First-principles data

compound, symmetry, case, functional, remark, result
RbBi₂AuO₄, C2, -, HSE06, -, volume 25.3 A^3/atom
Sc₃MgNi₂B₄, Pmmm, -, PBE, -, net magnetic moment μ 0.00 μB/atom
RbKMnBr₅, Pmmm, -, r2SCAN+U, -, E_form -1.45 eV per atom
LiSr₃SbO₆, R-3c, -, r²SCAN, -, E_form -2.62 eV per atom
elpasolite Cs2NaScF6, Fm-3m, -, "an optimally tuned hybrid (PBE-based, with a spin-orbit correction)", -, calculated direct–fundamental bandgap difference (optimally tuned hybrid functional) 0.00 eV
Na₂ZnS₂, Ibam, -, HSEsol, -, net magnetic moment μ 0.00 μB/atom
Nb₂Be₂Zn, P4/mbm, -, r²SCAN, -, bulk modulus 163 GPa
LiSn₂Te₃, Immm, without spin polarization, r²SCAN, -, E_form -0.47 eV per atom
K3Lu(O2)3, R32, -, HSE06, -, E_form -1.32 eV per atom
LuGaF₆, Fm-3m, -, r²SCAN, -, mass density 4.61 g/cm³; formation energy with respect to competing phases 32 meV per atom; E_coh 5.17 eV per atom
Fe₂MoGa, Fm-3m, -, r²SCAN, -, net magnetic moment μ 0.00 μB/atom
Tl₂HgSiSe₄, I-42m, -, r2SCAN+rVV10, -, net magnetic moment μ 0.00 μB/atom
Th₃Mn₂Co₃Al, Amm2, -, r²SCAN, -, E_form -0.22 eV per atom
BaCo₂O₃(CO₃), P-3, -, r2SCAN+U, -, volume 12.4 A^3/atom
Li₃Rh₃Bi₄, Fm-3m, -, HSE06, -, calculated bandgap energy 0.10 eV
MnVO₄, C2/m, -, r2SCAN+U+rVV10, -, volume 11.7 A^3/atom
RbAgO₂, Pmmm, -, HSE06, -, calculated bandgap energy 2.32 eV
RbICl, R-3, -, PBE, -, volume 63.0 A^3/atom
Cs₃AuSn₄, Pmmn, -, r2SCAN with spin-orbit coupling, -, r²SCAN spin-splitting energy ΔE at the VBM 0.000 meV; r2SCAN Rashba coefficient αR at the valence band maximum 0.00 eV Å; spin splitting at the bottom of the conduction band with the r2SCAN meta-GGA 0.000 meV; r2SCAN Rashba coefficient αR at the CBM 0.00 eV Å; r2SCAN VBM valley splitting 0.000 meV
Na₅Ag₂F₈, Cmmm, -, r²SCAN, the magnetic order is undecided, maximum local magnetic moment 0.38 Bohr magnetons; magnetization 0.06 T; spin polarization ratio at the Fermi energy (absolute value) 89 %; E(lowest non-FM order) − E(FM) 0.1 meV per magnetic atom
(C4N2Cl4)(Cl2), C2/m, -, r2SCAN+D4, -, mass density 1.82 g/cm³; formation energy with respect to competing phases 139 meV per atom
Zr3Os5Be, P-62m, -, r²SCAN, -, E_form -0.23 eV per atom
Rb₂NaFeCl₆, Fm-3m, -, r2SCAN+rVV10, -, mass density 2.98 g/cm³; formation energy with respect to competing phases -18 meV per atom; E_coh 3.43 eV per atom
YMn₃Al₄O₁₂, Im-3, -, r2SCAN+U, -, volume 9.2 A^3/atom